[vdW-DF2] SiMe2Cl2 adsorbed on Ru(0001), with a full layer of H in fcc hollows, coverage 0.99 per nm², intact (remark: not checked against measurements): adsorption energy (negative if bound) = -0.38 eV
[RPBE at r²SCAN's lattice] 4H-SiC [P63mc], O on C's site, 4H polytype, charge +2, C3v symmetry: mean distance from O to 4 Si neighbours (for the defect's O) = 2.006 Å
[r²SCAN+rVV10] Ga2Se3 analogue of monolayer α-In2Se3, uniform polarization reversal at fixed lattice, starting with the fourfold metal below and sixfold above, s is the path length over all atoms (remark: not checked against measurements): electrostatic potential step at s = 2.31 Å (vacuum above minus below) = -0.13 V, electrostatic potential step at s = 2.58 Å (vacuum above minus below) = 0.00 V
[r²SCAN+rVV10 on rescaled rev-vdW-DF2 geometries] atomic C adsorbate on the CoAl (110) facet terminated by both Al and Co, C at 1.5 at./nm², strongest binding site (remark: the same calculation in rev-vdW-DF2 missed its lab check on pure metals; the slab may have a lower magnetic state): adsorption energy (C taken from gaseous CH4 minus 2 H2, negative if exothermic) = 1.76 eV
[HISS] near-interfacial V_O defect with one H atom added, a-Al2O3 on a-InGa3Zn2O8, in the amorphous InGa3Zn2O8, 2.6 Å away from interface 1 (remark: one site in one model; a metastable level in HSE06; the passivant doesn't stay bonded at the defect; the same calculation in HSE06 missed its lab check): transition level above valence band of amorphous InGa3Zn2O8 (+2/+1) = 2.30 eV
[HSE06 ΔSCF on r²SCAN+rVV10 geometries] hydroxylated monoclinic HfO2(001), with 7.6 bridging OH per nm², surface O atom (bonded to 2 Hf, and to Hf of the adsorbate; 0.2 Å below the adsorbate-free surface's top heavy atom) beside the adsorbed product of the step O-Hf(NEtMe)3* + H2O → O-Hf(NEtMe)2(OH)* + HNEtMe (earlier: Hf(NEtMe)4 binds at O-H and loses NEtMe as HNEtMe), coverage 0.95 per nm² (remark: its lab check passed, but had no case like this; the product may have lower forms): core-level O 1s binding energy (from the vacuum level of the adsorbate-free surface, calibrated to one measured line) = 535.28 eV, core-level O 1s binding-energy shift (relative to the substrate's own line) = -0.04 eV
[DD-r²SCAN] diamond-cubic Ge [Fd-3m, #227], interstitial F, global-minimum configuration found for each charge state: lowest principal value of the elastic dipole (positive if it expands the crystal) (charge +1, Fermi level at the valence band top) = 4.6 eV, middle principal value of the elastic dipole (positive if it expands the crystal) (charge +1, Fermi level at the valence band top) = 4.8 eV, highest principal value of the elastic dipole (positive if it expands the crystal) (charge +1, Fermi level at the valence band top) = 15.8 eV
[PBEsol ΔSCF on HSE06 geometries] HfO2/InAs(001) stack (In-terminated substrate), O atom (bonded to 4 Hf at 2.07 to 2.53 Å; 5.2 Å into the amorphous HfO2 from the interface) in a stack (remark: atoms' shifts narrowly missed their lab check; one small model of the interface): core-level O 1s binding-energy shift (relative to the mean line inside the amorphous HfO2) = -0.39 eV, initial-state part of the O 1s shift (relative to the mean line inside the amorphous HfO2) = -0.28 eV, final-state (screening) part of the O 1s shift (relative to the mean line inside the amorphous HfO2) = -0.11 eV
[transition-state theory on ωB97M-V//r²SCAN+rVV10] Si(100)-(2×1), with one H on each dimer atom, reaction Si-H* + HfCp2Me2 → Si-Me* + HfH(C5H5)2Me (HfCp2Me2 = bis(cyclopentadienyl)dimethylhafnium), 1.18 nm² cell, gas at 10 Pa (remark: r2SCAN+rVV10 missed its lab check on sticking probabilities; with estimated vibrations): log10 of the net rate per site in s⁻¹, ignoring competing reactions (150 °C) = -10.3, log10 of the net rate per site in s⁻¹, ignoring competing reactions (250 °C) = -8.9, log10 of the net rate per site in s⁻¹, ignoring competing reactions (350 °C) = -7.9, log10 of the net rate per site in s⁻¹, ignoring competing reactions (450 °C) = -7.1
[r²SCAN+rVV10] wurtzite-structure AlN containing 25 at.% strontium and 25 at.% hafnium relative to total cations, fully relaxed Al24Sr12Hf12N48 supercell, one special quasi-random structure (remark: not checked against measurements): lattice constant a = 3.451 Å, lattice constant c = 5.259 Å
[ωB97M(2) with measured sublimation enthalpies] reaction MoHCp(CO)3(g) + 3/4 chd(g) → Mo(s) + 3/4 C6H6(g) + CpH(g) + 3/8 CH2CHCCH(g) + 3/2 CO2(g), chd: 1,3-cyclohexadiene (remark: the same calculation in ωB97M-V missed its lab check): reaction enthalpy at 298 K = 0.01 eV
[HISS] CuAu-type InGaAs2, substitutional Pt on the Ga site, total magnetization (μB): 1 for q = 0, 0 for q = -1 (remark: this method missed its lab check): transition level above valence band (0/-1) = 0.59 eV, transition level below conduction band (0/-1) = 0.36 eV
[HSE06 on r²SCAN geometries] amorphous InGaZnO4, O atom (bonded to 1 In, 2 Ga and 1 Zn at 1.94 to 2.24 Å), defect-free, quenched sample 1 (remark: such values missed their lab check; a learned potential made the glass): quadrupole coupling C_Q of ¹⁷O = 2.53 MHz
[ωB97M-V/SMD//B3LYP-D4 with no outer waters] the aqueous conversion of [Ce(SO4)(OH)(H2O)6] (dodecahedral, doublet, ligand bound by 1 sulfuryl O) to [Ce(SO4)(OH)(H2O)4] (octahedral, doublet, ligand bound by 1 sulfuryl O), balanced by liquid water; ligand, in any protonation state: sulfate (remark: not checked against measurements): standard Gibbs energy change at 25 °C = 6.0 kJ/mol
[optB88-vdW//rev-vdW-DF2] CH3CH2C on Si-terminated NiSi2(111) (remark: the same calculation in rev-vdW-DF2 missed its lab check): formation energy (against CH4(g) and H2(g)) = 2.98 eV
[ωB97M-V//r²SCAN+rVV10] NH2/NH-terminated β-Si3N4(0001) (6.0 NH2 nm⁻², 6.0 NH nm⁻²), reaction N-Hf(C5H5)(NMe2)2* + NH3 + NH3 → N-Hf(C5H5)(NH2)(NMe2)* + HNMe2 + NH3 (co-reactant's ligand exchange; following N-H* + HfCp(NMe2)3 → N-Hf(C5H5)(NMe2)2* + HNMe2; the grafted Hf is bonded to one NH of the surface), 1.50 nm² surface cell (remark: r2SCAN+rVV10 missed its lab check on barriers): activation barrier (from the adsorbed state) = 1.04 eV, transition-state energy (relative to the separated reactants) = 0.26 eV, reverse barrier (from the adsorbed products) = 0.64 eV
[ωB97M-V//r²SCAN+rVV10] MgCl2(10-14), reaction Mg* + 2 Cl* + Hacnac(g) → Mg vacancy + MgCl(acnac)(g) + HCl(g) (acnac = 4-iminopent-2-en-2-olate) at a top Mg atom (originally bonded to 5 Cl), 1.56 nm² cell (remark: r2SCAN+rVV10 missed its lab check on which materials etch): overall reaction energy per atom removed = 2.93 eV
[r²SCAN] amorphous phase of In-Ga-Zn-O with 1:3:2 cation stoichiometry, Ga atom (neighbours O at 1.86, 1.86, 1.89 and 1.98 Å; nearest metal Ga at 2.98 Å; 2.1 Å from the defect) at an O vacancy (charge +1; the missing O was bonded to 1 In and 2 Ga; nearest metals In at 2.1 Å, Ga at 2.1 Å, Ga at 2.8 Å, Ga at 3.2 Å and Ga at 3.3 Å) (remark: not checked against measurements; a learned potential made the glass; it may ionize in a larger cell; this method's Ga and In couplings were 30 to 70% too small in two measured radicals; the isotropic part lacks core polarization; this form is never the stable one in HSE06): isotropic ⁶⁹Ga hyperfine coupling = 206 MHz, principal ⁶⁹Ga hyperfine value (smallest in size) = 197 MHz, principal ⁶⁹Ga hyperfine value (middle in size) = 198 MHz, principal ⁶⁹Ga hyperfine value (largest in size) = 224 MHz
[rev-vdW-DF2 on r²SCAN+rVV10 geometries] Rh single atom + V_S(top) + V_S(bottom), nearest pair, in free-standing 1T-ZrS2 monolayer (remark: not checked against measurements; the empty opening is metastable; leaving the opening costs more): barrier to pass through the sheet from where it lands = 1.03 eV
[CCSD(T)//PBE0-D3(BJ)] gas-phase reaction Sb(OiPr)3 → SbH(OiPr)2 + Me2CO (remark: not checked against measurements): reaction enthalpy at 298 K = 111.7 kJ/mol
[ωB97M-V/SMD//B3LYP-D4] the aqueous cleavage of the Si-N bond of Si(NH2)(OH)2-NHSiH3 (a cluster model of silicon nitride) by OH⁻, 3 further explicit waters, etchant at 1 mol/L, associative path (remark: this method missed its lab check; probably overstates the barrier, as another protonated group would leave first; ωB97M-V's Si-N barriers are far below those from measured etch rates): gas-phase electronic part of the Gibbs energy barrier at 25 °C = 98.8 kJ/mol, continuum solvation part of the Gibbs energy barrier at 25 °C = -63.5 kJ/mol, zero-point part of the Gibbs energy barrier at 25 °C = 5.9 kJ/mol, thermal enthalpy part of the Gibbs energy barrier at 25 °C = -4.1 kJ/mol, entropic (-TΔS) part of the Gibbs energy barrier at 25 °C = 9.4 kJ/mol
[r²SCAN] low quartz (SiO2), complex formed by interstitial F and substitutional C on the O site, charge +1, atom: Si with 3 O at 1.59 to 1.60 Å and 1 C at 1.91 Å, 1.9 Å from the defect: Bader charge of Si (ground state) = 3.16 e, change in the Bader charge of Si (from the perfect crystal) = -0.07 e
[optB88-vdW//rev-vdW-DF2] Ta adlayer on the Si-terminated TaSi2(10-12) surface, surface cell area 1.53 nm² (remark: not checked against measurements; the surface itself rearranges; lies above a mixture of thinner and denser layers in rev-vdW-DF2): mean formation energy per adsorbate (3.9 per nm², against Ta(s)) = 0.52 eV
[ωB97M-V//ωB97X-D3(BJ)] gaseous WCl5(NEtMe), name: pentachloro(ethylmethylamido)tungsten (remark: not checked against measurements): vertical ionization energy = 9.59 eV